Computed values

Within HSE06, F6 Pb1 Th1 (P-6m2) is found to have a theoretical smallest direct gap of 6.19 eV, a ρ of 7.99 g/cm^3 and an energy relative to the most stable decomposition products of 81 meV per atom.

Ir3 Ru1 (Pm-3m) was studied in PBE, where its ρ equals 19.68 g/cm^3, its energy relative to the most stable decomposition products equals -18 meV per atom, its cohesion energy equals 7.23 eV/atom and its density of states at the Fermi level equals 0.90 per eV per atom.

LaSn2 (I41/amd) was studied in PBE, where its average volume per atom equals 29 Å³/atom.

Within r²SCAN, Al9 Au3 Zr4 (R32) is found to have a ΔEf of -0.6 eV/atom.